Calculated properties

In₂Zn₂NiPdTi₂ (P4̄m2) / MACE-MPA-0 (machine-learned potential) / E_form -0.3 eV atom⁻¹
CuAg₂PS₄ (I4̄) / PET-OMAD-S (machine-learned potential) / E_form -0.2 eV atom⁻¹
ordered Ga₀.₂₅Al₀.₇₅P₀.₅As₀.₅ (Pmm2) / r2SCAN / E_form -0.6 eV atom⁻¹
Zr2TaIn (P4/mmm) / PBEsol / E_form -0.2 eV atom⁻¹
ordered Mg₀.₂₅Cd₀.₂₅Zn₀.₅ (Cmmm) / MACE-MPA-0 (machine-learned potential) / E_form 0.0 eV atom⁻¹
hafnium indium carbide MAX phase / r2SCAN / E_form -0.8 eV atom⁻¹
InCaGeH (P3m1) / HSE06 / E_form -0.3 eV atom⁻¹
Pb5STe4 (R3m) / rVV10 (remark: doubtful: it relaxed to a cell whose proportions differ from the given one's by over 8%) / E_form -0.2 eV atom⁻¹
Al₂ZnGeN₄ (I4̄2m) / PET-MAD-S 1.6 (machine-learned potential) / E_form -1.0 eV atom⁻¹
Au₂Ti (P4/nmm) / OFR2 / E_form -0.3 eV atom⁻¹
Mg₂BaLi₂Ge₂ (R3̄m) / r2SCAN / E_form -0.5 eV atom⁻¹
SrMgO2 (P3121) / AM05 / E_form -2.7 eV atom⁻¹